{"compound": "180° domain wall on (10-10) in R3c LiNbO₃", "system": "the X wall, at -2% biaxial strain across the polar axis", "method": "HSE06 on r2SCAN+rVV10 geometries", "remark": "not checked against measurements; the cell's two walls differ", "areal energy barrier for rigid domain-wall motion by one step [mJ/m²]": 26.7}